{"formula": "Ag2Cu2TeO6", "sg": "C2/m", "case": "(010) surface, 13.2 Å film", "xc": "DFT-HSE06", "remark": "not the ground state", "net magnetic moment μ [Bohr magnetons per atom]": 0.18}
{"formula": "TiScN", "sg": "Pnma, no. 62", "xc": "HSE03", "computed energy gap [eV]": 0.00}
{"formula": "Ni₃Mn", "sg": "P6₃/mmc, no. 194", "xc": "DFT-r2SCAN", "unit-cell parameter a [Å]": 5.041, "lattice parameter c [Å]": 4.091}
{"formula": "ordered Sn₃AsSe₁.₅S₀.₅", "sg": "P-1, no. 2", "case": "neutral As vacancy (VAs), 36-atom host supercell, chemical potentials taken from the elemental phases", "xc": "WC", "remark": "doubtful: it includes the strain energy of another functional's geometry", "formation energy E_f [eV]": 0.80}